Simulation summary

Within CCSD(T)//ωB97X-D3(BJ), SiH2I2 + SiHCl → SiH2ClSiHI2 (insertion, gas phase) (remark: the same calculation in ωB97M-V missed its lab check on activation energies; its basis overbinds saddles with such heavy atoms, so the barrier is probably too low) is found to have an activation enthalpy at 298 K (from separated reactants, singlet path) of -1.8 kJ/mol. the addition reaction WO2Cl2 + GeH4 → W(GeH3O)(OH)Cl2 in the gas phase was studied in PW6B95-D3(BJ)//ωB97X-D3(BJ) (remark: not checked against measurements; strong spin-orbit coupling is left out), where its activation enthalpy at 298 K (from separated reactants, singlet path) equals 200.5 kJ/mol. Within PW6B95-D3(BJ)//ωB97X-D3(BJ), the gas-phase abstraction by OH from the iridium dicarbonyl Ir(EtCp)(CO)2, yielding Ir(cyclo[C(CHCH3)CHCHCHCH])(CO)2 and H2O (remark: the same calculation in ωB97M-V missed its lab check on activation energies) is found to have an activation enthalpy at 298 K (from separated reactants, doublet path) of -25.5 kJ/mol. Within ωB97M-V//ωB97X-D3(BJ), the gas-phase reaction (MeCp)PtMe3 + HBr → Pt(CH3)3Br + MeCpH (MeCpH: 1-methylcyclopentadiene) (remark: this method missed its lab check on activation energies) is found to have an activation enthalpy at 298 K (from separated reactants, singlet path) of 76.0 kJ/mol. the gas-phase protolysis Al(C2H5)2(NH2) + NH3 → Al(C2H5)(NH2)2 + C2H6 was studied in r2SCAN-D4//ωB97X-D3(BJ) (remark: the same calculation in ωB97M-V missed its lab check on activation energies), where its activation enthalpy at 298 K (from separated reactants, singlet path) equals 14.0 kJ/mol. Within PW6B95-D3(BJ)//ωB97X-D3(BJ), the gas-phase ligand-exchange reaction Pt(CH3)2(CO)2 + AlH3 → PtH(CH3)(CO)2 + AlH2(CH3) (remark: not checked against measurements; a lower saddle may exist) is found to have an activation enthalpy at 298 K (from separated reactants, singlet path) of -35.9 kJ/mol. the gas-phase protolysis NbCl3I2 + HI → NbCl2I3 + HCl was studied in r2SCAN-D4//ωB97X-D3(BJ) (remark: the same calculation in ωB97M-V missed its lab check on activation energies), where its activation enthalpy at 298 K (from separated reactants, singlet path) equals 16.8 kJ/mol. Within r2SCAN-D4//ωB97X-D3(BJ), the gas-phase conversion of HfFI3 to HfF2I2 via protonolysis by HF with release of HI (remark: the same calculation in ωB97M-V missed its lab check on activation energies) is found to have an activation enthalpy at 298 K (from separated reactants, singlet path) of -16.6 kJ/mol. Within r2SCAN-D4//ωB97X-D3(BJ), the gas-phase protolysis ScCp2Cl + N2H4 → Sc(NH2NH)CpCl + CpH (remark: the same calculation in ωB97M-V missed its lab check on activation energies; the saddle lies below the separated products) is found to have an activation enthalpy at 298 K (from separated reactants, singlet path) of 23.0 kJ/mol. the gas-phase abstraction Rh(EtCp)(chd) + H → Rh(cyclo[CH2CHCHCHCHCH])(EtCp) + H2 (chd: 1,3-cyclohexadiene) was studied in PBE0-D3(BJ)//ωB97X-D3(BJ) (remark: the same calculation in ωB97M-V missed its lab check on activation energies), where its activation enthalpy at 298 K (from separated reactants, doublet path) equals -4.5 kJ/mol. Within r2SCAN-D4//ωB97X-D3(BJ), the gas-phase protolysis GeH4 + PH3 → GeH3PH2 + H2 (remark: the same calculation in ωB97M-V missed its lab check on activation energies) is found to have an activation enthalpy at 298 K (from separated reactants, singlet path) of 225.1 kJ/mol. Within PBE0-D3(BJ)//ωB97X-D3(BJ), the gas-phase formation of Co(SiCl3)(CO)3 and CH3CHCH2 from Co(CH2CHCH2)(CO)3 and SiHCl3 by silylation (remark: not checked against measurements; part of the path wasn't followed, so the barrier may be higher) is found to have an activation enthalpy at 298 K (from separated reactants, singlet path) of 65.8 kJ/mol. the gas-phase silylation MoH2Cp2 + Si2Cl6 → MoH(SiCl3)Cp2 + SiHCl3 was studied in PW6B95-D3(BJ)//ωB97X-D3(BJ) (remark: not checked against measurements; part of the path wasn't followed, so the barrier may be higher), where its activation enthalpy at 298 K (from separated reactants, singlet path) equals 58.8 kJ/mol. the gas-phase protolysis Ir(acac)(cod) + (CH3)2NNH2 → Ir(CH3N(CH3)NH)(cod) + Hacac (Hacac: acetylacetone (enol), acac: acetylacetonate, cod: 1,5-cyclooctadiene) was studied in ωB97M-V//ωB97X-D3(BJ) (remark: this method missed its lab check on activation energies; the saddle lies below the separated products), where its activation enthalpy at 298 K (from separated reactants, singlet path) equals 67.8 kJ/mol. the gas-phase addition Mo((CH3)3CN)2Cl2 + BCl3 → Mo(BCl2NC(CH3)3)((CH3)3CN)Cl3 was studied in PBE0-D3(BJ)//ωB97X-D3(BJ) (remark: not checked against measurements), where its activation enthalpy at 298 K (from separated reactants, singlet path) equals 8.4 kJ/mol. Within r2SCAN-D4//ωB97X-D3(BJ) (ωB97X-V for some structures), the gas-phase ligand exchange WH(O)Cl3 + SiH4 → WH2(O)Cl2 + SiH3Cl (remark: not checked against measurements; part of the path wasn't followed, so the barrier may be higher) is found to have an activation enthalpy at 298 K (from separated reactants, singlet path) of 71.0 kJ/mol. Within r2SCAN-D4//ωB97X-D3(BJ), the gas-phase conversion of Ta(CH3O)(CH3)3Cl to Ta(CH3O)2(CH3)3 via protonolysis by CH3OH with release of HCl (remark: the same calculation in ωB97M-V missed its lab check on activation energies; the saddle lies below the separated products) is found to have an activation enthalpy at 298 K (from separated reactants, singlet path) of 1.8 kJ/mol. Within r2SCAN-D4//ωB97X-D3(BJ), the protolysis of Ta(C5H5)(CO)4 with HBr in the gas phase, yielding TaBr(CO)4 + CpH (remark: the same calculation in ωB97M-V missed its lab check on activation energies) is found to have an activation enthalpy at 298 K (from separated reactants, singlet path) of 123.4 kJ/mol. Within CCSD(T)//ωB97X-D3(BJ), the gas-phase conversion of MoCl3F2 to MoCl2F3 via protonolysis by HF with release of HCl (remark: the same calculation in ωB97M-V missed its lab check on activation energies; the saddle lies below the separated products; its basis overbinds saddles with such heavy atoms, so the barrier is probably too low) is found to have an activation enthalpy at 298 K (from separated reactants, doublet path) of -3.5 kJ/mol. the oxidative addition reaction PtCl2(CO)2 + SiHCl3 → PtH(SiCl3)Cl2(CO)2 in the gas phase was studied in ωB97M-V//ωB97X-D3(BJ) (remark: this method missed its lab check on activation energies), where its activation enthalpy at 298 K (from separated reactants, singlet path) equals 99.8 kJ/mol. the gas-phase protolysis WO(CH3O)F3 + CH3OH → WO(CH3O)2F2 + HF was studied in r2SCAN-D4//ωB97X-D3(BJ) (remark: the same calculation in ωB97M-V missed its lab check on activation energies; the saddle lies below the separated products), where its activation enthalpy at 298 K (from separated reactants, singlet path) equals -18.7 kJ/mol. Within PBE0-D3(BJ)//ωB97X-D3(BJ), the gas-phase conversion of AlF2I to AlFI2 via protonolysis by HI with release of HF (remark: the same calculation in ωB97M-V missed its lab check on activation energies; the saddle lies below the separated products) is found to have an activation enthalpy at 298 K (from separated reactants, singlet path) of -14.3 kJ/mol. the gas-phase oxygen transfer Ru(cymene) + N2O → RuO(cymene) + N2 (cymene: p-cymene) was studied in PBE0-D3(BJ)//ωB97X-D3(BJ) (ωB97X-V for some structures) (remark: the same calculation in ωB97M-V missed its lab check on activation energies; a lower saddle may exist; a far lower saddle may exist), where its activation enthalpy at 298 K (from separated reactants, singlet path) equals -30.3 kJ/mol. the gas-phase protolysis NiCl2 + PH3 → Ni(PH2)Cl + HCl was studied in ωB97M-V//ωB97X-D3(BJ) (remark: this method missed its lab check on activation energies; the saddle lies below the separated products), where its activation enthalpy at 298 K (from separated reactants, triplet path) equals 78.6 kJ/mol. the gas-phase ligand exchange NiH(tmeda)Cl + SiH4 → NiH2(tmeda) + SiH3Cl (tmeda: tetramethylethylenediamine) was studied in ωB97M-V//ωB97X-D3(BJ) (remark: not checked against measurements; a ground state's spin is unsure), where its activation enthalpy at 298 K (from separated reactants, singlet path) equals 76.1 kJ/mol. Within PBE0-D3(BJ)//ωB97X-D3(BJ), the addition reaction MoOCl4 + H2S → Mo(OH)(SH)Cl4 in the gas phase (remark: not checked against measurements) is found to have an activation enthalpy at 298 K (from separated reactants, singlet path) of 109.5 kJ/mol. Within PW6B95-D3(BJ)//ωB97X-D3(BJ), the gas-phase conversion of RhF5I to RhF4I2 via protonolysis by HI with release of HF (remark: the same calculation in ωB97M-V missed its lab check on activation energies; spin-contaminated; a ground state's spin is unsure; a far lower saddle may exist) is found to have an activation enthalpy at 298 K (from separated reactants, quartet path) of -96.4 kJ/mol. Within PBE0-D3(BJ)//ωB97X-D3(BJ), the gas-phase protolysis AlFI2 + HI → AlI3 + HF (remark: the same calculation in ωB97M-V missed its lab check on activation energies; the saddle lies below the separated products) is found to have an activation enthalpy at 298 K (from separated reactants, singlet path) of -10.7 kJ/mol. the gas-phase protolysis WHCp2I + HI → WCp2I2 + H2 was studied in ωB97M-V//ωB97X-D3(BJ) (remark: this method missed its lab check on activation energies), where its activation enthalpy at 298 K (from separated reactants, singlet path) equals 113.9 kJ/mol. Within PBE0-D3(BJ)//ωB97X-D3(BJ), the gas-phase abstraction reaction of ZrF4 with GeH3 to give ZrF3 and GeH3F (remark: the same calculation in ωB97M-V missed its lab check on activation energies; the saddle lies below the separated products) is found to have an activation enthalpy at 298 K (from separated reactants, doublet path) of 77.8 kJ/mol. Within PBE0-D3(BJ)//ωB97X-D3(BJ), the gas-phase ligand-exchange reaction NbH3Cl2 + SiH4 → NbH4Cl + SiH3Cl (remark: not checked against measurements; the saddle lies below the separated products) is found to have an activation enthalpy at 298 K (from separated reactants, singlet path) of 57.2 kJ/mol. the gas-phase abstraction reaction of Hf(CH3O)4 with CH3 to give Hf(CH3O)3(HCHO) and CH4 was studied in ωB97M-V//ωB97X-D3(BJ) (remark: this method missed its lab check on activation energies), where its activation enthalpy at 298 K (from separated reactants, doublet path) equals 40.3 kJ/mol.